Calculated properties

In the lab, Ge (Fd-3m) shows a shear modulus of 53.82 GPa (298 K, quasi-isotropic), a Young's modulus of 131.7 GPa (298 K), a C11 of 128.53 GPa (single crystal, 293 K, high purity), a C12 of 48.3 GPa (single crystal, 298 K) and a C44 of 67 GPa (diamond, single crystal). Calculations on diamond-cubic Ge [Fd-3m] with PBE yield a D(E) averaged from about 0.2 eV below to about 0.2 eV above E_F of 0.026 states/eV per atom, a shear modulus (VRH average) of 44.15 GPa, a polycrystalline Young's modulus (Hill) of 106.3 GPa, an elastic constant C11 of 104.1 GPa, an elastic constant C12 of 37.78 GPa and an elastic constant C44 of 53.50 GPa.
With PBEsol, we obtain for tetragonal Co2Fe2MnNi [P4/mmm, No. 123] (cell parameters taken from Fe2Co2PtNi) a D(E) averaged from about 0.2 eV below to about 0.2 eV above E_F of 0.929 states/eV per atom, a spin polarization near the Fermi level of -58.76 % and a largest atomic spin magnetic moment of 3.255 μB.